Computed values

## the reaction PF3* → PF2* + F* on Ru(0001)
rev-vdW-DF2 results
TS F···P distance (bond cleavage): 2.11 Å
abs(ν_imag) at the TS, rigid slab: 185 cm-1
Bader charge on the adsorbate in the transition state (net): -0.49 e
ΔZPE‡ (forward): -0.05 eV

## non-crystalline InGaZnO4 carrying 6.9 OH per nm² of surface, surface O atom (bonded to Ga and In, and to Mo of the adsorbate; 2.0 Å below the adsorbate-free surface's top heavy atom) beside intact adsorbed MoO2Cl2, θ = 0.86 nm⁻²
r2SCAN+rVV10 results
remark: one small patch, and a learned potential made the glass; the surface is metastable, as it has a lower form; partly dissociated, with a bond stretched by over 18%; at best metastable, as a reacted form is lower; a bond of the surface opens
internuclear distance of the oxygen-gallium bond: 2.04 Å
internuclear distance of the oxygen-indium bond: 2.21 Å
oxygen–molybdenum bond distance to the adsorbate: 1.91 Å

## pristine Ru(0001) against a methylated amorphous SiO2 model of SiOCH bearing 2.8 Si-CH3 and 1.4 OH groups per nm², initial uptake of tricarbonyl(trimethylenemethane)ruthenium after the inhibitor N,N-dimethylaniline (100 Pa; a full layer wherever it stays), precursor partial pressure 10 Pa
transition-state theory on r2SCAN+rVV10 (no better than guessing on published processes) results
remark: this method missed its lab check on sticking probabilities; first steps on ideal surfaces, not a film's selectivity; one patch of a glass that a learned potential made; the limits are for a further step that takes 1 s or no time; the slab may have a lower form; this approach missed its lab check on selectivity; uptake on Ru(0001) is rough; uptake on SiOCH may be too low
lower bound on the base-10 logarithm of the uptake rate on Ru(0001) relative to SiOCH at 250 °C: -1.5
lower bound on the base-10 logarithm of the uptake rate on Ru(0001) relative to SiOCH at 350 °C: -1.4
maximum log10 ratio of uptake rates, Ru(0001) over SiOCH, at 250 °C (upper bound): -0.1
maximum log10 ratio of uptake rates, Ru(0001) over SiOCH, at 350 °C (upper bound): 2.0

## one V atom on free-standing monolayer 1H-WSe2 with one Se vacancy in the upper face
HSE06+rVV10 on r2SCAN+rVV10 geometries results
remark: not checked against measurements; from below, a trap on the path costs more to leave
energy barrier for penetration through the sheet from above, measured from the landing site: 3.30 eV
Ea for penetration of the sheet from below, from the landing site: 1.22 eV

## polar orthorhombic Hf0.5Zr0.5O2 (space group Pca2_1) with 3.12% of the cations replaced by Lu and 3.12% by Ta, unstressed, disorder represented by a single Hf15Zr15LuTaO64 quasirandom cell
DFT (PBEsol) results
remark: not checked against measurements
lattice constant a: 5.243 Å
b-axis lattice constant: 5.035 Å
c-axis lattice constant: 5.058 Å

## the gas-phase reaction AsH2(iPr) → AsH3 + propene
transition-state theory on r2SCAN-D4//PBE0-D3(BJ) results
remark: not checked against measurements
log10 of the high-pressure-limit rate constant in s⁻¹ at 200 °C: -11.8
log10 of the high-pressure-limit rate constant in s⁻¹ at 300 °C: -7.3
log10 of the high-pressure-limit rate constant in s⁻¹ at 400 °C: -4.2

## Mo atom inserted into amorphous HfSiO4, charge: 0, configurational average over supercells
r2SCAN meta-GGA results
remark: a learned potential made the glass; an electronic state is unsure; charge or spin leaves the guest in some cells
Bader charge of Mo at the highest-energy point of the migration path: 0.70 e
total spin magnetic moment at the top of the migration barrier: 2.7 μB
first-neighbor distance of Mo at the saddle point for migration: 2.16 Å
transition-state strain energy of the glass matrix for migration: 1.44 eV

## S–Ag pair (neutral atoms, isolated), lowest-energy state found, zero impact parameter, as a function of c.m. collision energy
scalar-relativistic CCSD(T) results
remark: not checked against measurements
closest-approach distance at 1000 eV: 0.556 Å
closest-approach distance at 3000 eV: 0.3796 Å

## amorphous SiO2 with 4.1 OH per nm², MoCl5 adsorbed on a full inhibitor layer of methanesulfonic acid (bound by MeSO3H + OH* → CH3SO3* + H2O; 3.4 per nm²), less one molecule per cell,, 1.45 nm² cell
rev-vdW-DF2//r2SCAN+rVV10 results
remark: not checked against measurements; one patch of a glass that a learned potential made; the slab has a lower form
molecular ΔE_ads (negative for binding): -0.80 eV

## WF6/α-Al2O3(0001) (clean surface), coverage 0.73 × 10¹⁴ cm⁻², molecular state
r2SCAN+rVV10 results
remark: partly dissociated, with a bond stretched by over 18%; at best metastable, as a reacted form is lower in r2SCAN+rVV10; a bond of the surface opens
energy cost of deforming the surface to its adsorbed geometry: 3.21 eV
energy cost of distorting the adsorbate from its free geometry to its adsorbed geometry: 4.55 eV
interaction term of the adsorption energy, with adsorbate and surface in their deformed geometries: -9.96 eV
adsorption energy contribution from nonlocal vdW correlation: -0.38 eV

## bare W(110) slab, surface W atom (bonded to 10 W, and to 3 C of the adsorbate; 0.1 Å above the adsorbate-free surface's top heavy atom) beside intact adsorbed acetylacetone (enol), θ = 0.88 nm⁻²
RPBE ΔSCF on r2SCAN+rVV10 geometries results
remark: its lab check passed, but had no case like this
W 4f7/2 binding energy (referenced to the Fermi level, calibrated to one measured line): 31.28 eV
ΔBE(W 4f7/2) vs. the substrate peak: -0.11 eV

## Si(100)-(2×1)-H phase with all dimers doubly occupied as H–Si–Si–H, band of the antisymmetric deformation of CH3 bonded to Al (4 modes per cell) at the reacting site after the step Si-H* + AlMe3 → Si-AlMe2* + CH4, 1.2 nm² supercell
rev-vdW-DF2 results
remark: the product may have lower forms
intensity-weighted band center in the harmonic approximation: 1388 cm-1

## the gas-phase dissociation CF2ClI → CF2I + Cl
ωB97M-V//ωB97X-D3(BJ) results
remark: not checked against measurements
dissociation energy at 0 K: 3.43 eV

## a-Si3N4 with an areal density of 4.3 per nm² for NH2 and 4.3 per nm² for NH, reaction Ru(tmm)(CO)3 → Ru(tmm)(CO)2* + CO (Ru(tmm)(CO)3 = tricarbonyl(trimethylenemethane)ruthenium) at a full inhibitor layer of 1,2,4-triazole (bound by triazole + NH2* → C2H2N3* + NH3; 3.4 per nm²), in-plane cell area 1.16 nm², pressure of the gas 10 Pa
transition-state theory on optB88-vdW//r2SCAN+rVV10 results
remark: not checked against measurements; a higher saddle may lie on the way; its edge-sharing tetrahedra may be unusually reactive; one patch of a glass that a learned potential made; the slab has a lower form; with estimated vibrations
common logarithm of the forward reaction rate coefficient (per second, from the adsorbed state) at 250 °C: -4.7

## monoclinic hafnia (space group P2_1/c), missing hafnium atom paired with a missing oxygen atom, lowest-energy configuration for each charge state
HSE06 hybrid DFT results
remark: the supercell may bias an open shell's anisotropy; not checked against measurements
dE_f/dε_∥ ((001) biaxial strain, tension positive, charge state -3, EF = E_VBM): -161 meV/%
formation energy strain slope, uniaxial tension ∥ [100], q = -3, EF − E_VBM = 0: -155 meV/%

## interstitial C impurity at the asymmetric Σ75 grain boundary (3 -4 0)/(2 -11 10) of bcc Mo, misorientation angle 52.2°, stability rank 42 (of 140 sites, from the most stable down) by ML interatomic potential, 0.67 solute atoms per nm² of area
LAK + Landauer transport results
remark: the same calculation in r2SCAN missed its lab check on pure metals' clean boundaries
impurity-induced excess boundary resistance (resistance × area): 0.035 fΩ m²
Sharvin-corrected specific resistance: 1.03 fΩ m²
mean reflection coefficient for electrons arriving from the (3 -4 0) grain: 54.4 %
mean reflection coefficient for electrons arriving from the (2 -11 10) grain: 53.6 %
ballistic Landauer conductance per unit area: 0.5226 ×10¹⁵ S/m²